Cu2SiSSe2 [Cmc21] by r²SCAN -> calculated smallest direct gap 1.336 eV